DFT results

DFT-PBEsol predicts that the (11-20) surface of In4P2AsSb [P3m1] (8.6 Å film) has a valence band maximum below the vacuum level of 5.05 eV.